Calculated properties

At the HSE06 level, CsTa(AsO4)2 [C2/m] shows a calculated min. direct gap of 4.91 eV, a calculated energy gap including spin-orbit interaction of 4.89 eV and a calculated direct gap Eg,dir with spin-orbit coupling included of 4.89 eV.

According to r²SCAN, Pd2AuGe4 [R-3m] has an unscreened free-carrier plasma energy ħω_p of 6.29 eV, a smallest principal value of unscreened ħω_p of 5.57 eV, a first (lowest) plasmon energy of 16.41 eV, a −ε′/ε″ (633 nm) of 0.28, a percentage of solar radiation absorbed by an opaque slab of 30 % and a visible light transmission (VLT) through a 10 nm film of 18 %.

At the r²SCAN level, Y4NiGa3 [Pmm2] shows a Ga 4p orbital occupancy per atom of 2.5 and a mean energy of the filled gallium 4p states measured from the Fermi level of -1.87 eV.

According to r²SCAN, Zr2CoGe [Pmn2_1] has a resistivity × MFP, worst axis of 40.1 ×10⁻¹⁶ Ω m².

At the r²SCAN+rVV10 level, Cs2OsO4 [Cmcm] shows an effective mass of electrons of 11.00 m_e.

According to r²SCAN, Ba10TiRu4O20 [Fmm2] has a magnetic moment per atom of 0.23 μB per atom.

At the r²SCAN level, CaLaInGa [F-43m] shows an imaginary part of the interband dielectric function at 0.5 eV of 14, an imaginary part of the interband dielectric function at 0.75 eV of 19, an imaginary part of the interband dielectric function at 1 eV of 16, an imaginary part of the interband dielectric function at 1.25 eV of 21, an imaginary part of the interband dielectric function at 1.5 eV of 23 and an imaginary part of the interband dielectric function at 2 eV of 31.

At the r²SCAN level, Zr5Mn4Al [Pmmm] shows an elastic shear modulus of 52.6 GPa, an elastic modulus of 132 GPa, a Poisson ratio (ν) of 0.26, a ρ of 6.17 g/cc, a K of 90.4 GPa and a Ranganathan–Ostoja-Starzewski anisotropy index of 0.59.